Computed values

Compound	Space group	Theory	Remark	Highest zone-center phonon frequency [cm-1]
NdLuO3	Pnma	r2SCAN	without LO-TO splitting	632
ZnHfTa2O8	P-421m	HSE06	without LO-TO splitting	902